- Sn2Ge8Se5STe4 [Amm2]: r²SCAN (remark: doubtful: the cell and its end members may not have kept one structure) E_mix (ref. SnGe4Se3Te2 and SnGe4S3Te2, both I4mm) -4.396 meV per atom